First-principles data

A C atom (bonded to 3 H and B, and to Hf of the surface) of intact adsorbed BMe3 on hydroxylated (-111) face of monoclinic-phase HfO2 bearing 2.3 terminal and 2.3 bridging OH groups per square nanometer (coverage 0.76 per nm²) was studied in HSE06 ΔSCF on r2SCAN+rVV10 geometries (remark: its lab check passed, but had no case like this), where its C 1s binding energy (referenced to the vacuum level of the adsorbate-free surface, calibrated to one measured line) equals 288.17 eV.
Within RPBE ΔSCF on r2SCAN+rVV10 geometries, a C atom (bonded to 2 H, O and C; C-O 1.44 Å, C-C 1.51 Å; one of 2 alike) of intact adsorbed Si(OEt)4 on half-monolayer (2×1) phase of O in triply coordinated sites on Mo(110) (coverage 0.89 per nm²) (remark: its lab check passed, but had no case like this; at best metastable, as a reacted form is lower; the hole is probably overscreened in this small cell) is found to have a C 1s core-level binding energy (CLBE, Fermi-level reference, aligned to one measured peak) of 286.88 eV.
Within r2SCAN ΔSCF on r2SCAN+rVV10 geometries, a C atom (in CH3; bonded to 3 H, and to Al of the surface) of reacted InMe3 (split into C2H6In (on O) and CH3 (on Al)) on pristine surface of amorphous Al2O3 (coverage 0.90 per nm²) (remark: its lab check passed, but had no case like this; one small patch, and a learned potential made the glass; other products may be lower) is found to have a C 1s binding energy (referenced to the vacuum level of the adsorbate-free surface, calibrated to one measured line) of 289.02 eV.
A C atom (bonded to 3 H and C; one of 2 alike) of intact adsorbed iPrOH on bare Ta(110) surface (coverage 0.81 per nm²) was studied in r2SCAN ΔSCF on r2SCAN+rVV10 geometries (remark: at best metastable, as a reacted form is lower), where its C 1s core-level binding energy (CLBE, Fermi-level reference, aligned to one measured peak) equals 285.38 eV.
A C atom (in C2H7Cl2HfN2; bonded to 3 H and N; one of 2 alike) of the adsorbed product of the step O-HfCl3* + Me2NNH2 → O-HfCl2(NHNMe2)* + HCl (earlier: HfCl4 binds at O-H and loses Cl as HCl) on OH-terminated α-cristobalite SiO2(101) bearing 4.9 single Si–OH groups per square nanometer (coverage 0.61 per nm²) was studied in r2SCAN ΔSCF on r2SCAN+rVV10 geometries (remark: its lab check passed, but had no case like this; the product may have lower forms), where its C 1s binding energy (referenced to the vacuum level of the adsorbate-free surface, calibrated to one measured line) equals 290.89 eV.
Within r2SCAN ΔSCF on r2SCAN+rVV10 geometries, a C atom (bonded to N and 3 C) of intact adsorbed tBuNHNH2 on bare Cu(111) (coverage 1.14 per nm²) (remark: its lab check passed, but had no case like this; the hole is probably overscreened in this small cell) is found to have a C 1s core-level binding energy (CLBE, Fermi-level reference, aligned to one measured peak) of 286.89 eV.
Within r2SCAN ΔSCF on r2SCAN+rVV10 geometries, a C atom (bonded to 3 C) of intact adsorbed (1,5-cyclooctadiene)(ethylcyclopentadienyl)iridium on bare Ir(111) (coverage 0.63 per nm²) (remark: its lab check passed, but had no case like this; partly dissociated, with a bond stretched by over 18%; a charge-transfer final state, so the main line may lie higher) is found to have a C 1s core-level binding energy (CLBE, Fermi-level reference, aligned to one measured peak) of 283.30 eV.
Within PBEsol ΔSCF on r2SCAN+rVV10 geometries, a C atom (in C2H6N; bonded to 3 H and N; one of 4 alike) of the adsorbed product of the step Ti(NMe2)3* → Ti(NMe2)2* + NMe2* (earlier: Ti(NMe2)4 dissociates at its bond to NMe2) on bare W(110) surface (coverage 0.88 per nm²) (remark: its lab check passed, but had no case like this; the product may have lower forms) is found to have a C 1s core-level binding energy (CLBE, Fermi-level reference, aligned to one measured peak) of 285.33 eV.
Within PBEsol ΔSCF on r2SCAN+rVV10 geometries, a C atom (in CH2O; bonded to H and O, and to 3 Ta of the surface) of reacted HCOOH (split into CH2O (on Ta) and O (on Ta)) on bare θ-TaN(0001), ending in Ta (coverage 1.12 per nm²) (remark: its lab check passed, but had no case like this; the surface is metastable, as it has a lower form; other products may be lower) is found to have a C 1s core-level binding energy (CLBE, Fermi-level reference, aligned to one measured peak) of 284.66 eV.
Within HSE06 ΔSCF on r2SCAN+rVV10 geometries, a C atom (in C6H15O3Ti; bonded to 2 H, O and C; one of 3 alike) of the adsorbed product of the step O-H* + Ti(OEt)4 → O-Ti(OEt)3* + EtOH on hydroxylated anatase TiO2(001), with 4.7 terminal OH per nm² (coverage 0.78 per nm²) (remark: its lab check passed, but had no case like this; the real surface's full reconstruction is left out; the product may have lower forms) is found to have a C 1s binding energy (referenced to the vacuum level of the adsorbate-free surface, calibrated to one measured line) of 291.87 eV.
A C atom (bonded to O and 2 C, and to O of the surface) of intact adsorbed acetone on clean m-ZrO2(-111) (coverage 0.75 per nm²) was studied in PBEsol ΔSCF on r2SCAN+rVV10 geometries (remark: its lab check passed, but had no case like this; a bond of the surface opens), where its C 1s binding energy (referenced to the vacuum level of the adsorbate-free surface, calibrated to one measured line) equals 292.59 eV.
A C atom (in C4H11O3P; bonded to 2 H and 2 C; C-C 1.52 to 1.53 Å) of reacted BuPO3H2 (bonded to the surface, from which Cl came loose) on Si(100)-(2×1), with one Cl on each dimer atom (coverage 0.42 per nm²) was studied in r2SCAN ΔSCF on r2SCAN+rVV10 geometries (remark: its lab check passed, but had no case like this; other products may be lower), where its C 1s binding energy (referenced to the vacuum level of the adsorbate-free surface, calibrated to one measured line) equals 290.35 eV.
Within PBEsol ΔSCF on r2SCAN+rVV10 geometries, a C atom (in C5H5Co; bonded to H, 2 C and Co; one of 5 alike) of the adsorbed product of the step CoCp2 → Co(C5H5)* + C5H5* on bare Al(111) surface (coverage 0.91 per nm²) (remark: its lab check passed, but had no case like this; the product may have lower forms) is found to have a C 1s core-level binding energy (CLBE, Fermi-level reference, aligned to one measured peak) of 284.77 eV.
Within HSE06 ΔSCF on r2SCAN+rVV10 geometries, a C atom (in C2H5Zn; bonded to 2 H, C and Zn) of the adsorbed product of the step Si-H* + ZnEt2 → Si-ZnEt* + C2H6 on Si0.5Ge0.5(100)-(2×1) with the dangling bond of every dimer atom saturated by one H (coverage 0.82 per nm²) (remark: its lab check passed, but had no case like this; one random arrangement of the alloy; the product may have lower forms) is found to have a C 1s binding energy (referenced to the vacuum level of the adsorbate-free surface, calibrated to one measured line) of 288.37 eV.
A C atom (in C2H5; bonded to 3 H and C) of reacted ZnEt2 (split into C2H6OZn (with OH from the slab, on O) and C2H5 (on Ge)) on Ge(100)-(2×1), with one OH and one H on each dimer, and every OH on the same side of the row (coverage 0.78 per nm²) was studied in PBEsol ΔSCF on r2SCAN+rVV10 geometries (remark: its lab check passed, but had no case like this; other products may be lower), where its C 1s binding energy (referenced to the vacuum level of the adsorbate-free surface, calibrated to one measured line) equals 289.15 eV.
Within PBEsol ΔSCF on r2SCAN+rVV10 geometries, a C atom (in C5H7O2; bonded to O and 2 C; one of 2 alike) of reacted acetylacetone (enol) (split into C5H7O2 (on Sn) and H (on O)) on bare rutile SnO2(110) (coverage 0.78 per nm²) (remark: its lab check passed, but had no case like this; other products may be lower; less sure, as electrons probably drifted into a level that the hole pulls down) is found to have a C 1s binding energy (referenced to the vacuum level of the adsorbate-free surface, calibrated to one measured line) of 292.71 eV.